Calculated properties

crystal & space group & system & theory & remark & result \\
\hline
wurtzite-type GaN with lithium substituted on 4.17% and titanium on 8.33% of the cation sites & - & stress-free, one Ga$_{42}$Ti$_{4}$Li$_{2}$N$_{48}$ SQS, homogeneous ferroelectric reversal along the path through the layered-hexagonal nonpolar reference & HSE06 on r²SCAN+rVV10 geometries & - & calculated bandgap energy (at the transition state) 2.7 eV \\
gallium zinc oxide (amorphous, 5 Ga per 1 Zn) & - & O atom (bonded to 2 Ga and 1 Zn; 3.49 Å from the defect) at interstitial H (charge -1; as a hydroxyl; nearest metals Zn at 2.5 Å, Ga at 2.5 Å, Ga at 2.6 Å, Ga at 2.6 Å and Ga at 2.8 Å) & r2SCAN meta-GGA & such values missed their lab check; a learned potential made the glass; metals trap two of the electrons; the sign means little, as η is near 1 & oxygen-17 quadrupolar coupling C_Q 4.94 MHz; asymmetry parameter η of the electric field gradient tensor 0.99 \\
vanadium disilicide (VSi$_{2}$) & #180 & migration of the C interstitial, highest saddle point for diffusion in the (001) plane, C coordinated by 2 Si and 2 V & r2SCAN meta-GGA & rough, from a coarse k-mesh & Ω$_{rel}$ 12.1 Å3 \\
amorphous HfO2 with 6.7 OH per nm² & - & surface Hf atom (bonded to 6 O, and to N of the adsorbate; 3.2 Å below the adsorbate-free surface's top heavy atom) beside intact adsorbed tBuNH2, coverage 0.84 per nm² & r²SCAN on r²SCAN+rVV10 geometries & one small patch, and a learned potential made the glass & ground-state q$_{Bader}$(Hf) 2.62 e; Bader charge on Hf in the core-hole state, including the charge of the hole 2.76 e \\
amorphous In-Zn oxide (In:Zn = 2:1) & - & interstitial H (charge 0; as H on metal; nearest metals Zn at 1.7 Å, In at 2.1 Å, Zn at 3.0 Å, Zn at 3.3 Å and In at 3.4 Å) & HSE06 hybrid DFT & not checked against measurements; a learned potential made the glass; the structure isn't a minimum in HSE06 & energy relative to the average of the two neighboring charge states, positive if this configuration is never stable, with only the hydride counted at -1 2.22 eV \\
4H-SiC & P63mc & Al on Si's site next to interstitial F, in its lowest form at each charge & r2SCAN meta-GGA & the pair may not be bound; not checked against measurements & lowest principal value of the elastic dipole tensor for q = -2, E$_{F}$ = E$_{VBM}$ (positive = expansive) 14.1 eV; median eigenvalue of P$_{ij}$ for q = -2 and E$_{F}$ = E$_{v}$ (positive = lattice expansion) 15.1 eV; highest principal component of the elastic dipole tensor, P$_{max}$ (charge state -2, Fermi level at the valence band maximum, positive for expansion of the host) 24.6 eV \\
aqueous conversion of [Ti(C10H14N2O8)(H2O)2]²⁺ (dodecahedral, singlet, ligand bound by 2 amine N and 4 carboxyl O, protonated at carboxyl O ×2) to [TiO(C10H16N2O8)]²⁺ (capped trigonal prismatic, singlet, ligand bound by 2 amine N and 4 carboxyl O, protonated at carboxyl O ×4) & - & balanced by liquid water; ligand, in any protonation state: ethylenediaminetetraacetate & LC-ωPBE-D3(BJ)/SMD//B3LYP-D4 with no outer waters & not checked against measurements & ΔG⦵ at 25 °C -8.7 kJ mol⁻¹ \\
gaseous Ga(iPr)2 & - & name: diisopropylgallium & G0W0@ωB97X-D3(BJ)//ωB97X-D3(BJ) & not checked against measurements & binding energy of occupied level 7, counted from the highest, with levels of like energy grouped 12.2 eV; binding energy of occupied level 8, counted from the highest, with levels of like energy grouped 13.6 eV; binding energy of occupied level 9, counted from the highest, with levels of like energy grouped 14.0 eV; binding energy of occupied level 10, counted from the highest, with levels of like energy grouped 14.7 eV; binding energy of occupied level 11, counted from the highest, with levels of like energy grouped 15.3 eV; binding energy of occupied level 12, counted from the highest, with levels of like energy grouped 18.7 eV \\
calcium fluoride (CaF$_{2}$) & #225 & defect pair of an O substitutional on F and a F-site vacancy ($\mathrm{O_{F}}$–$\mathrm{V_{F}}$), charge -1, C2v symmetry, local vibrational mode: the 2nd highest of 3 & r2SCAN meta-GGA & - & ν$_{harm}$ 468 cm⁻¹; harmonic frequency ω with the defect oxygen atom labeled as ¹⁸O instead of ¹⁶O 453 cm⁻¹ \\
gas-phase ligand exchange WH2Cp2 + SiH2I2 → WHCp2I + SiH3I & - & - & ωB97M-V//ωB97X-D3(BJ) & not checked against measurements; part of the path wasn't followed, so the barrier may be higher & enthalpy barrier at 298 K with respect to the free reactants on the singlet potential energy surface 103.4 kJ mol⁻¹ \\
hydroxylated α-cristobalite SiO$_{2}$(101) with 4.9 single silanols per nm² & - & reaction O-SbCl2* + Te(SiMe3)2 → O-SbCl(Te(SiMe3))* + SiMe3Cl (ligand swap with a co-reactant; following O-H* + SbCl3 → O-SbCl2* + HCl; the grafted Sb is bonded to one O of the surface), 1.63 nm² slab cell & r²SCAN+rVV10 & - & bond distance of the new Sb-Te bond in the product state 2.74 Å \\
indium zinc oxide (amorphous, 5 In per 1 Zn) & - & H atom (neighbours In at 1.87 Å (which has 5 O), In at 1.94 Å (5 O), In at 2.33 Å (5 O); nearest O at 2.37 and 2.40 Å) at interstitial H (charge -1; as H on metal; nearest metals In at 1.9 Å, In at 1.9 Å, In at 2.3 Å, In at 3.0 Å and Zn at 3.6 Å) & HSE06 on r²SCAN geometries & such values missed their lab check, which had only other elements; a learned potential made the glass; usually not the lowest form at this charge & NQCC C_Q for ²H -0.040 MHz; asymmetry parameter η of the electric field gradient tensor 0.75 \\